First-principles data

Compound & Symmetry & Case & Theory & Remark & Result \\
\hline
monoclinic HfO2 & P2_1/c & In_Hf–Si_Hf pair, charge 0, spin 1/2, about C1 symmetry, nucleus: Hf with 7 O at 2.05 to 2.23 Å, 3.1 Å from the atom with the most spin & DD-PBE0 on HSE06 geometries & a lower, rearranged state exists; the isotropic part lacks core polarization & isotropic ¹⁷⁷Hf hyperfine coupling a -8.66 MHz; axial ¹⁷⁷Hf hyperfine coupling b (A∥ = a + 2b) -0.42 MHz \\
α-cristobalite SiO2(101) surface with 4.9 single silanol groups/nm² & - & reaction O-InMe2* + glycol → O-InMe(OCH2CH2OH)* + CH4 (co-reactant's ligand exchange; following O-H* + InMe3 → O-InMe2* + CH4; the grafted In is bonded to one O and one OH of the surface), slab area 1.63 nm² per cell & HSE06-D3(BJ)//r2SCAN+rVV10 & not checked against measurements; includes a rearrangement of the surface & adsorption energy before reaction (negative if bound) -1.14 eV \\
α-GaN & - & Be_Ga–Be_i pair, most favourable atomic arrangement for each defect charge & DD-r2SCAN & not checked against measurements & relaxation volume (charge +1, Fermi level at the valence band top) -1.5 Å³; relaxation volume (charge +1, Fermi level at the conduction band bottom) 4.5 Å³; slope of the formation energy with tensile biaxial strain in the (001) plane (charge +1, Fermi level at the valence band top) 12 meV/%; slope of the formation energy with tensile strain under uniaxial stress along [100] (charge +1, Fermi level at the valence band top, minimum over orientations) -9 meV/%; slope of the formation energy with tensile strain under uniaxial stress along [100] (charge +1, Fermi level at the valence band top, maximum over orientations) 30 meV/% \\
diamond cubic Si & Fd-3m & C_Si–Co_i pair, most favourable atomic arrangement for each defect charge & r2SCAN & - & relaxation volume (charge 0) -24.4 Å³; slope of the formation energy with tensile biaxial strain in the (001) plane (charge 0, minimum over orientations) 147 meV/%; slope of the formation energy with tensile biaxial strain in the (001) plane (charge 0, maximum over orientations) 266 meV/%; slope of the formation energy with tensile strain under uniaxial stress along [110] (charge 0, minimum over orientations) 69 meV/%; slope of the formation energy with tensile strain under uniaxial stress along [110] (charge 0, maximum over orientations) 143 meV/% \\
theta-Al2O3 & - & H_i, defect charge +1, Cs point symmetry & r2SCAN & - & bond length H-O (at the defect) 0.974 Å; distance H···O (to the nearest acceptor that the defect's H faces) 2.159 Å; net spin moment 0 μB \\
amorphous InZnO_x (In/Zn = 1/2) & - & O atom (neighbours In at 2.06 Å (which has 3 O), In at 2.19 Å (6 O), In at 2.20 Å (6 O); 1.71 Å from the defect) at an O vacancy with two H 4.1 and 4.2 Å away (charge 0; as two H on metals; the missing O was bonded to 4 In; the metals nearest to the vacant site are In at 2.3 Å, In at 2.6 Å, In at 2.6 Å, In at 2.8 Å and Zn at 3.0 Å) & HSE06 on r2SCAN geometries & such values missed their lab check; a learned potential made the glass & quadrupole coupling C_Q of ¹⁷O 4.70 MHz; field-gradient asymmetry η 0.71 \\
HCO adsorbed on Ru(0001) precovered with 2.5 acac per nm² & - & 1.59 nm² cell, acac: acetylacetonate & RPBE//rev-vdW-DF2 & the same calculation in rev-vdW-DF2 missed its lab check on clean surfaces; an adsorbed state may be short-lived; the clean surface's cell may differ in width & change in adsorption energy from the clean surface (positive if weaker) 0.18 eV \\
the first transition state in the aqueous cleavage of the Si-O bond of SiF3-OSi(OH)3 (a cluster model of SiO2) by HF2⁻ & - & 2 further explicit waters, etchant at 1 mol/L, associative path; at this point: Si-F forms & ωB97M-V/SMD//B3LYP-D4 & the vibrations don't confirm a saddle & Si-O Wiberg bond order (bond to the leaving group) 0.79; intrinsic atomic orbital charge on the central Si 2.12 e; intrinsic atomic orbital charge on the leaving O -1.02 e; Si-F Wiberg bond order (forming bond) 0.09 \\